MgCu2-type PuAl2
functional: WC
remark: not the ground state
mean density of states in a window of roughly ±0.2 eV centred on EF: 1.890 states/eV per atom
spin polarisation near the Fermi level: 75.48 %
largest on-site spin moment: 4.962 Bohr magnetons

Br3F (Cmc2_1, no. 36), under 4 GPa
functional: optPBE-vdW
calculated Eg: 0.91 eV